crystal & system & theory & remark & result \\
\hline
(001) superlattice composed of the perovskites SrTiO3 and LaAlO3 & repeated bilayers of 1 and 1 cation planes, free of stress, P4bm symmetry, pseudocubic axes chosen so that a ≤ b & r²SCAN+rVV10 & not checked against measurements; omits the quantum motion that keeps real SrTiO3 non-polar & mean Ti polar displacement along the a axis 0.000 Å; average polar displacement of Ti along b 0.000 Å; c component of the average Ti polar displacement 0.049 Å; ionic contribution to the polarization based on formal charges 0.4 μC/cm2 \\
SrTiO3 (perovskite, 4 f.u. cell, 3 Ba in place of Sr) & lowest arrangement found, (001) film at 0% biaxial strain, space group Pm, pseudocubic axes a ≤ b & r²SCAN+rVV10 & not checked against measurements; for one orientation of the dopants; omits the quantum motion that keeps real SrTiO3 non-polar; includes local shifts around the defects & mean Ti polar displacement along the a axis 0.092 Å; average polar displacement of Ti along b 0.092 Å; c component of the average Ti polar displacement 0.091 Å \\
Ga/W co-substituted anatase TiO2 with 2 Ga and 1 W on the Ti sublattice per 8 f.u. & lowest-energy configuration found, zero stress, space group Cm, ideal anatase axes with a ≤ b & LDA & not checked against measurements; includes local shifts around the defects & mean Ti polar displacement along the a axis 0.000 Å; average polar displacement of Ti along b 0.009 Å; c component of the average Ti polar displacement 0.025 Å; ionic contribution to the polarization based on formal charges 2.2 μC/cm2 \\
(111) superlattice composed of the perovskites SrTiO3 and CaZrO3 & 2 and 2 cation planes in turn, stress-free, space group R3, pseudocubic axes a ≤ b ≤ c & r²SCAN+rVV10 & not checked against measurements; omits the quantum motion that keeps real SrTiO3 non-polar & mean Ti polar displacement along the a axis 0.097 Å; average polar displacement of Ti along b 0.097 Å; c component of the average Ti polar displacement 0.097 Å \\
rutile TiO2 supercell (8 formula units) containing 1 oxygen vacancy and 2 Ga substituting for Ti & energetically preferred among sampled configurations, (110) thin film coherent with IrO2, P1 structure, axes a ≤ b of the rutile parent cell & LDA & not checked against measurements; for one orientation of the dopants; undoped rutile TiO2 comes out much too soft; includes local shifts around the defects & mean Ti polar displacement along the a axis 0.111 Å; average polar displacement of Ti along b 0.047 Å; c component of the average Ti polar displacement 0.086 Å \\
TiO2 in the rutile structure with Al on 1 of the Ti sites and H on 1 of the interstitial sites in 8 formula units & lowest-energy configuration found, (001) film under +2% biaxial strain, space group P1, ideal rutile axes with a ≤ b & PBEsol & not checked against measurements; undoped rutile TiO2 comes out much too soft; includes local shifts around the defects & mean Ti polar displacement along the a axis 0.075 Å; average polar displacement of Ti along b 0.009 Å; c component of the average Ti polar displacement 0.051 Å \\
BaTiO3 (perovskite, 8 f.u. cell, 7 Zr in place of Ti) & one quasirandom arrangement, vanishing stress tensor, sp. gr. P1, pseudocubic directions labeled so that a ≤ b ≤ c & PBEsol & not checked against measurements; functionals disagree on whether it's polar; includes local shifts around the defects & mean Ti polar displacement along the a axis 0.040 Å; average polar displacement of Ti along b 0.045 Å; c component of the average Ti polar displacement 0.043 Å \\
TiO2 in the rutile structure with Ga on 2 of the Ti sites and H on 2 of the interstitial sites in 8 formula units & lowest-energy configuration found, relaxed to zero stress, space group P1, parent rutile axes with a ≤ b & PBEsol & not checked against measurements; undoped rutile TiO2 comes out much too soft; includes local shifts around the defects & mean Ti polar displacement along the a axis 0.046 Å; average polar displacement of Ti along b 0.025 Å; c component of the average Ti polar displacement 0.037 Å; ionic contribution to the polarization based on formal charges 7.7 μC/cm2 \\
(Al, Ta) co-doped rutile TiO2 with 1 Al and 1 Ta on Ti sites in 8 formula units & pseudomorphic (110) film on SnO2, lowest-energy arrangement identified, monoclinic Cm, parent rutile axes, a ≤ b & LDA & not checked against measurements; functionals give different space groups; for one orientation of the dopants; undoped rutile TiO2 comes out much too soft; includes local shifts around the defects & mean Ti polar displacement along the a axis 0.067 Å; average polar displacement of Ti along b 0.067 Å; c component of the average Ti polar displacement 0.259 Å \\
anatase TiO2 with 1 Sc for Ti and 1 P for Ti in 8 formula units & lowest arrangement found, stress-free, space group Cm, the ideal anatase cell's axes a ≤ b & LDA & not checked against measurements; includes local shifts around the defects & mean Ti polar displacement along the a axis 0.000 Å; average polar displacement of Ti along b 0.034 Å; c component of the average Ti polar displacement 0.023 Å; ionic contribution to the polarization based on formal charges 13.9 μC/cm2 \\
anatase TiO2 with 1 In for Ti and 1 Sb for Ti in 8 formula units & lowest arrangement found, stress-free, space group P1, the ideal anatase cell's axes a ≤ b & PBEsol & not checked against measurements; includes local shifts around the defects & mean Ti polar displacement along the a axis 0.024 Å; average polar displacement of Ti along b 0.010 Å; c component of the average Ti polar displacement 0.008 Å \\
Be/W co-substituted anatase TiO2 with 1 Be and 1 W on the Ti sublattice per 8 f.u. & lowest in energy of the arrangements tried, cell shape and volume relaxed, space group P1, parent anatase cell axes with a ≤ b & r²SCAN+rVV10 & not checked against measurements; includes local shifts around the defects & mean Ti polar displacement along the a axis 0.007 Å; average polar displacement of Ti along b 0.026 Å; c component of the average Ti polar displacement 0.031 Å \\
(Al, Ta) co-doped rutile TiO2 with 1 Al and 1 Ta on Ti sites in 8 formula units & lowest-energy arrangement considered, -2% biaxial epitaxial strain, (001) film, space group Cm, No. 8, ideal rutile axes ordered a ≤ b & LDA & not checked against measurements; undoped rutile TiO2 comes out much too soft; includes local shifts around the defects & mean Ti polar displacement along the a axis 0.010 Å; average polar displacement of Ti along b 0.010 Å; c component of the average Ti polar displacement 0.032 Å \\
periodic stack of TiO2 and ZrO2 (001) layers sharing one rutile lattice & 1 and 1 cation planes in turn, stress-free, space group Cmc21, the ideal rutile cell's axes a ≤ b & r²SCAN+rVV10 & not checked against measurements; undoped rutile TiO2 comes out much too soft & mean Ti polar displacement along the a axis 0.000 Å; average polar displacement of Ti along b 0.000 Å; c component of the average Ti polar displacement 0.231 Å \\
Be/Ta co-substituted anatase TiO2 with 1 Be and 2 Ta on the Ti sublattice per 16 f.u. & lowest in energy of the arrangements tried, cell shape and volume relaxed, space group P1, parent anatase cell axes with a ≤ b & r²SCAN+rVV10 & not checked against measurements; includes local shifts around the defects & mean Ti polar displacement along the a axis 0.013 Å; average polar displacement of Ti along b 0.001 Å; c component of the average Ti polar displacement 0.010 Å \\
Ruddlesden–Popper (RP) compound Sr4Ti3O10 & (001) film at +0.5% biaxial strain, space group Cmc21, the ideal Ruddlesden-Popper cell's axes a ≤ b & PBEsol & not checked against measurements; functionals disagree on whether it's polar; its symmetry isn't settled & mean Ti polar displacement along the a axis 0.023 Å; average polar displacement of Ti along b 0.023 Å; c component of the average Ti polar displacement 0.000 Å \\
perovskite BaTiO3 & (111) film clamped to the lattice of SrRuO3, space group R3m, pseudocubic axes a ≤ b ≤ c & r²SCAN+rVV10 & not checked against measurements & mean Ti polar displacement along the a axis 0.083 Å; average polar displacement of Ti along b 0.083 Å; c component of the average Ti polar displacement 0.083 Å \\
La/W co-substituted anatase TiO2 with 2 La and 1 W on the Ti sublattice per 8 f.u. & lowest in energy of the arrangements tried, cell shape and volume relaxed, space group P1, parent anatase cell axes with a ≤ b & LDA & not checked against measurements; the anatase cell is probably only metastable; the anatase cell is partly reconstructed; includes local shifts around the defects & mean Ti polar displacement along the a axis 0.003 Å; average polar displacement of Ti along b 0.183 Å; c component of the average Ti polar displacement 0.049 Å; ionic contribution to the polarization based on formal charges 9.4 μC/cm2 \\
(In, W) co-doped rutile TiO2 with 2 In and 1 W on Ti sites in 8 formula units & energetically preferred among the configurations studied, free of stress, space group No. 44 (Imm2), a ≤ b (ideal rutile host axes) & PBEsol & not checked against measurements; undoped rutile TiO2 comes out much too soft; includes local shifts around the defects & mean Ti polar displacement along the a axis 0.044 Å; average polar displacement of Ti along b 0.044 Å; c component of the average Ti polar displacement 0.000 Å \\
perovskite SrTiO3 with 1 Sr for Ti and 1 O vacancy in 8 formula units & lowest arrangement found, stress-free, space group P1, pseudocubic axes a ≤ b ≤ c & r²SCAN+rVV10 & not checked against measurements; omits the quantum motion that keeps real SrTiO3 non-polar; includes local shifts around the defects & mean Ti polar displacement along the a axis 0.115 Å; average polar displacement of Ti along b 0.078 Å; c component of the average Ti polar displacement 0.113 Å \\
perovskite SrTiO3:La,Li (1 La_Sr + 1 Li_Sr per 4 f.u.) & most stable configuration found, fully relaxed, monoclinic Cm, pseudocubic a ≤ b ≤ c & r²SCAN+rVV10 & not checked against measurements; omits the quantum motion that keeps real SrTiO3 non-polar; includes local shifts around the defects & mean Ti polar displacement along the a axis 0.000 Å; average polar displacement of Ti along b 0.115 Å; c component of the average Ti polar displacement 0.128 Å \\
Hf-alloyed anatase TiO2 with 3 Hf on the Ti sublattice per 8 formula units & space group P2, single quasi-random configuration, relaxed stress-free cell, referred to ideal anatase axes with a ≤ b & LDA & not checked against measurements; includes local shifts around the defects & mean Ti polar displacement along the a axis 0.003 Å; average polar displacement of Ti along b 0.003 Å; c component of the average Ti polar displacement 0.000 Å; ionic contribution to the polarization based on formal charges 0.4 μC/cm2 \\
rutile TiO2 with 2 O replaced by N, plus 1 O vacancy, per 8 formula units & energetically preferred among the configurations studied, free of stress, space group No. 44 (Imm2), a ≤ b (ideal rutile host axes) & r²SCAN+rVV10 & not checked against measurements; undoped rutile TiO2 comes out much too soft; includes local shifts around the defects & mean Ti polar displacement along the a axis 0.023 Å; average polar displacement of Ti along b 0.023 Å; c component of the average Ti polar displacement 0.000 Å; ionic contribution to the polarization based on formal charges 7.8 μC/cm2 \\
periodic stack of TiO2 and HfO2 (100) layers sharing one rutile lattice & alternating 3 and 1 cation layers, zero stress, space group P2, axes of the ideal rutile cell & PBEsol & not checked against measurements; undoped rutile TiO2 comes out much too soft & mean Ti polar displacement along the a axis 0.000 Å; average polar displacement of Ti along b 0.000 Å; c component of the average Ti polar displacement 0.149 Å \\
12-formula-unit anatase TiO2 cell containing 1 Be_Ti and 1 oxygen vacancy (V_O) & lowest-energy configuration found, zero stress, space group Cm, ideal anatase axes with a ≤ b & LDA & not checked against measurements; includes local shifts around the defects & mean Ti polar displacement along the a axis 0.000 Å; average polar displacement of Ti along b 0.062 Å; c component of the average Ti polar displacement 0.027 Å; ionic contribution to the polarization based on formal charges 8.2 μC/cm2 \\
TiO2 in the rutile structure with Al on 1 of the Ti sites and Li on 1 of the interstitial sites in 8 formula units & lowest-energy configuration found, relaxed to zero stress, space group P1, parent rutile axes with a ≤ b & r²SCAN+rVV10 & not checked against measurements; undoped rutile TiO2 comes out much too soft; includes local shifts around the defects & mean Ti polar displacement along the a axis 0.047 Å; average polar displacement of Ti along b 0.001 Å; c component of the average Ti polar displacement 0.017 Å \\
BaTiO3 crystallized in a perovskite lattice & (111) layer biaxially strained by -2%, R3m space group, pseudocubic axes a, b, c sorted from shortest to longest & r²SCAN+rVV10 & not checked against measurements & mean Ti polar displacement along the a axis 0.087 Å; average polar displacement of Ti along b 0.087 Å; c component of the average Ti polar displacement 0.087 Å \\
a (001) superlattice of rutile TiO2 and SiO2 & 2 and 2 cation planes in turn, stress-free, space group P21, the ideal rutile cell's axes a ≤ b & PBEsol & not checked against measurements; functionals disagree on whether it's polar; undoped rutile TiO2 comes out much too soft & mean Ti polar displacement along the a axis 0.000 Å; average polar displacement of Ti along b 0.046 Å; c component of the average Ti polar displacement 0.000 Å \\
Al/Ta co-substituted anatase TiO2 with 1 Al and 1 Ta on the Ti sublattice per 16 f.u. & lowest-energy config. found, stress = 0, s.g. Pmm2, ideal-anatase axes a ≤ b & r²SCAN+rVV10 & not checked against measurements; includes local shifts around the defects & mean Ti polar displacement along the a axis 0.000 Å; average polar displacement of Ti along b 0.000 Å; c component of the average Ti polar displacement 0.004 Å; ionic contribution to the polarization based on formal charges 0.6 μC/cm2 \\
rutile TiO2 with 1 Sr for Ti and 2 interstitial H in 16 formula units & lowest arrangement found, stress-free, space group P1, the ideal rutile cell's axes a ≤ b & LDA & not checked against measurements; the rutile cell can't hold a distortion that may lower it; undoped rutile TiO2 comes out much too soft; includes local shifts around the defects & mean Ti polar displacement along the a axis 0.001 Å; average polar displacement of Ti along b 0.030 Å; c component of the average Ti polar displacement 0.002 Å; ionic contribution to the polarization based on formal charges 7.2 μC/cm2 \\
(001) superlattice composed of the perovskites SrTiO3 and BaTiO3 & 3 and 1 cation planes in turn, stress-free, space group Pc, pseudocubic axes a ≤ b & PBEsol & not checked against measurements; omits the quantum motion that keeps real SrTiO3 non-polar & mean Ti polar displacement along the a axis 0.065 Å; average polar displacement of Ti along b 0.065 Å; c component of the average Ti polar displacement 0.064 Å \\
rutile TiO2 with 4 La_Ti and 2 V_O per 8-f.u. cell & lowest arrangement found, stress-free, space group Cc, the ideal rutile cell's axes a ≤ b & r²SCAN+rVV10 & not checked against measurements; the rutile cell is probably only metastable; the rutile cell is partly reconstructed; undoped rutile TiO2 comes out much too soft; includes local shifts around the defects & mean Ti polar displacement along the a axis 0.007 Å; average polar displacement of Ti along b 0.007 Å; c component of the average Ti polar displacement 0.158 Å; ionic contribution to the polarization based on formal charges 28.8 μC/cm2 \\